Simulation summary

Formula	Space group	Case	Functional	Calculated minimum direct energy gap [eV]
Ca2HfTiO6	I4/m, #87	+1.6% axial strain in the [100] direction	GW (G0W0@r2SCAN)	4.826